First-principles data

amorphous InGaZnO4 of low density (5.53 g/cm³), Ga atom (neighbours O at 1.86, 1.87, 1.90, 1.95 and 2.17 Å; nearest metal In at 3.04 Å; 2.59 Å from the defect) at interstitial H (charge +1; as a hydroxyl; nearest metals Ga at 2.4 Å, Ga at 2.6 Å, Zn at 2.6 Å, Zn at 2.9 Å and Ga at 3.0 Å) by LAK on r2SCAN geometries (remark: such values missed their lab check; a learned potential made the glass) → gallium-71 quadrupolar coupling C_Q 29.3 MHz, ηQ 0.06
HfCl4/CoSi2(111), clean surface, Si-Co-Si trilayer termination, adsorbed as the whole molecule, 0.91 per square nanometre by r2SCAN+rVV10 (remark: at best metastable, as a reacted form is lower in r2SCAN+rVV10) → sum of the net atomic Bader charges over the adsorbate -0.36 e, change in work function on adsorption (ΔΦ) 0.12 eV
gas-phase ion-pair dissociation e⁻ + CHF2CF2CH2F → CHF2CF2CH2⁺ (rearranged) + F⁻ + e⁻, parent molecule: 1,1,2,2,3-pentafluoropropane by CCSD(T)//ωB97X-D3(BJ) (remark: not checked against measurements) → thermochemical threshold at 0 K 9.32 eV
adsorbate-free monoclinic HfO2(001) surface, ordered monolayer of the phosphonic acid C8H19O3P (R-PO(OH)2 → RPO3H* + H*, R = octyl, H* on a surface anion) by optB88-vdW on rev-vdW-DF2 geometries (remark: not checked against measurements; a small difference, which magnifies errors; at one density or more, protons moved, so the layer isn't quite the equation's product; at one density or more, includes a rearrangement of the surface) → reaction energy per additional molecule as coverage goes from 2.53 to 3.79 nm⁻² (negative if favourable) -4.0 eV
[SnCl2(OH)]⁻(aq), three-coordinate pyramidal, singlet by B3LYP-D4/C-PCM with 12 explicit outer waters → average first-shell Sn–Cl distance 2.606 Å, ⟨r(Sn–OOH)⟩ 2.111 Å, number of hydrogen bonds donated to outer-sphere water molecules 0.00, hydrogen-bond number NHB (donor: outer waters, acceptor: solute) 5
tetragonal (P42/nmc) Hf0.5Zr0.5O2 with Be on 6.25% of the cation sites and compensating vacancies on 3.12% of the O sites, stress-free, one quasi-random Hf15Zr15Be2O62 cell by HSE06 on r2SCAN+rVV10 geometries (remark: not checked against measurements) → highest occupied energy level vs. that of the polar Pca2_1 polymorph, aligned on the anions -0.09 eV, CBM position referenced to the CBM of the polar Pca21 phase, using anion alignment 0.09 eV
unsupported 8-cation-layer ZrO2 (011) slab cleaved from the centrosymmetric orthorhombic Pbcn phase, top and bottom surfaces each with 3 H2O added per 38 Å², Miller indices of the 5.0 × 5.6 × 5.2 Å cell by r2SCAN+rVV10 (remark: not checked against measurements; the Pbcn crystal isn't quite a minimum; sensitive to the arrangement of H) → (d_1,2 − d_bulk)/d_bulk for cation planes numbered from the face with higher E_vac -1.7 %, (d_2,3 − d_bulk)/d_bulk for cation planes numbered from the face with higher E_vac 1.3 %, (d_3,4 − d_bulk)/d_bulk for cation planes numbered from the face with higher E_vac 0.9 %, (d_4,5 − d_bulk)/d_bulk for cation planes numbered from the face with higher E_vac 0.2 %, (d_5,6 − d_bulk)/d_bulk for cation planes numbered from the face with higher E_vac 0.5 %, (d_6,7 − d_bulk)/d_bulk for cation planes numbered from the face with higher E_vac 2.0 %
Ge(100)(2×1) with two H atoms per dimer (one on each Ge), etch step (*Ge)GeF3 + HCl(g) → *GeH + GeClF3(g) (HCl breaking the last Ge-Ge back bond; once the site has reacted with 2 HF), computational cell spanning 1.28 nm² in the surface plane by rev-vdW-DF2//r2SCAN+rVV10 (remark: not checked against measurements) → adsorption energy ΔE_ads of the unreacted species (more negative = more strongly bound) -0.27 eV, overall reaction energy at the best site identified (reactants and products both separated) 0.40 eV
gaseous PtI4⁻, doublet, anion of: platinum tetraiodide by ωB97X-D3(BJ) → shortest center-to-ligand Pt-I distance 2.539 Å, longest center-to-ligand Pt–I distance 2.586 Å, smallest angle subtended at platinum by two bonded iodine atoms 91 degrees, maximum bond angle θ(I-Pt-I) 171 degrees
dissociation of adsorbed PH into adsorbed H and P on Ir(111) by rev-vdW-DF2 (remark: not checked against measurements) → reaction energy with each species adsorbed separately -0.58 eV
hydroxylated (111)-oriented slab of bixbyite In2O3 with 3.4 bridged OH groups per nm², C atom (in C9H24HfN3; bonded to 3 H and N; C-N 1.45 Å) of the adsorbed product of the step O-H* + Hf(NEtMe)4 → O-Hf(NEtMe)3* + HNEtMe, surface concentration Γ = 0.56 nm⁻² by r2SCAN on r2SCAN+rVV10 geometries (remark: the product may have lower forms) → Q_Bader of C (ground state) 0.41 e, q_Bader(C) with the core hole (hole charge included) -0.73 e, ΔN_Bader of the adsorbate (core-hole state minus ground state, overestimates charge transfer) 0.18
α-cristobalite SiO2 (101) with silanol number αOH = 4.9 nm⁻² (single silanols), C atom (in C4H11OSi; bonded to 3 H and Si; one of 2 alike) of the adsorbed product of the step O-H* + SiMe3(OEt) → O-SiMe2(OEt)* + CH4, surface concentration Γ = 0.61 nm⁻² by r2SCAN ΔSCF on r2SCAN+rVV10 geometries (remark: not checked against measurements; the product may have lower forms) → core-level C 1s binding-energy shift (relative to C bonded to 3 H and Si in gaseous SiMe3(OEt)) 0.32 eV, initial-state part of the C 1s shift (relative to C bonded to 3 H and Si in gaseous SiMe3(OEt)) 0.84 eV, final-state (screening) part of the C 1s shift (relative to C bonded to 3 H and Si in gaseous SiMe3(OEt)) -0.52 eV
Si3N4 on the polar faces of Al0.25Ga0.75N, Si atom (bonded to 3 N at 1.76 to 1.82 Å; 1.6 Å from the defect's centre; 3.8 Å into the amorphous Si3N4 from the interface at the metal face (0001) of Al0.25Ga0.75N) at an N vacancy (charge -1; 3.4 Å into the amorphous Si3N4 from the interface at the metal face (0001) of Al0.25Ga0.75N) in a stack by r2SCAN ΔSCF on HSE06 geometries (remark: atoms' shifts narrowly missed their lab check; one small model of the interface; the frozen core made Si's shifts 12% too large in test molecules) → Si 2p core-level shift (CLS) referenced to the same atom in the defect-free cell -2.02 eV
amorphous Al2O3 with 7.2 OH/nm², tricarbonyl(cycloheptatriene)molybdenum adsorbed on a full inhibitor layer of butylphosphonic acid (bound by BuPO3H2 + OH* → PC4H10O3* + H2O; 5.4 per nm²), cell footprint 1.11 nm² by rev-vdW-DF2//r2SCAN+rVV10 (remark: not checked against measurements; one patch of a glass that a learned potential made; the reference layer relaxed to a lower form; the slab has a lower form) → molecular ΔE_ads (negative for binding) -0.65 eV
hexagonal boron nitride, B-site Mg (Mg_{B}), at the measured lattice, charge -1, atom: N with 3 B at 1.47 Å and 1 Mg at 2.23 Å, 2.2 Å from the defect by PBEsol ΔSCF on r2SCAN geometries (remark: such values missed their lab check) → N 1s core-level shift relative to the perfect crystal 0.28 eV
gaseous SiH(NH2)3, name: triaminosilane by binary-encounter-Bethe (BEB) theory on Hartree-Fock orbitals with an ωB97M-V threshold (remark: not checked against measurements) → rate coefficient for ionization by electron impact (Maxwell–Boltzmann distribution, k_BT_e = 2 eV) 2.7e-16 m³/s, rate coefficient for ionization by electron impact (Maxwell–Boltzmann distribution, k_BT_e = 3 eV) 2.2e-15 m³/s, rate coefficient for ionization by electron impact (Maxwell–Boltzmann distribution, k_BT_e = 5 eV) 1.4e-14 m³/s, rate coefficient for ionization by electron impact (Maxwell–Boltzmann distribution, k_BT_e = 10 eV) 7.3e-14 m³/s